Computed values

CsSnClI$_{2}$ (Pmmm, No. 47) by DFT (PBE) => density 4.082 g/cc, mean NN distance 3.235 Å, lattice parameter a 4.664 Å, unit-cell parameter b 5.540 Å, c-axis lattice parameter 8.516 Å, mean Sn-site bond distance (CN = 2) 2.770 Å